DFT results

crystal; space group; functional; remark; electron-phonon resistivity at 300 K [uOhm cm]
Ca2AuCu; Fm-3m; DFT (PBEsol); -; 12.4
Ti3Cu4Si2; P-62m; DFT (r2SCAN); doubtful; 73.8
TaNiB; Cmcm; DFT (r2SCAN); -; 20.1
YAu2Zn3; P6/mmm; DFT (PBEsol); -; 30.9
Hf2GaSi3; R-3m; DFT (PBEsol); -; 45.4
LaYIr4; F-43m; DFT (PBEsol); doubtful; 76.5
Mo3Rh2Cu3; P-4m2; DFT (PBEsol); -; 35.5
BaLaPd2; P4/mmm; DFT (r2SCAN); -; 27.4
Ti2CuAl8; P4/mmm; DFT (PBEsol); -; 28.1
AgCuAl4; P4/mcc; DFT (PBEsol); -; 7.9
TiPdPtAu; I-4m2; DFT (r2SCAN); -; 10.5
V4SnC2Se; P-6m2; DFT (r2SCAN); -; 48.8
LaIr2B2; Fddd; DFT (PBEsol); -; 45.0
ScAuZnAl; F-43m; DFT (r2SCAN); doubtful: two programs disagree under PBEsol; 25.2
CaCdCu4; F-43m; DFT (r2SCAN); -; 13.0
TaMo; C2/m; DFT (r2SCAN); -; 8.4